Computed values

Calculations on Ni2PtCoMn4 (P4mm, #99) with PET-OMat-S (machine-learned potential) yield a volume per atom of 13 Å^3/atom. With LDA (VWN), we obtain for ZnSe (P4/nmm) (remark: doubtful: it includes the strain energy of another functional's geometry) a ΔE relative to the ZB phase of 180.3 meV atom⁻¹.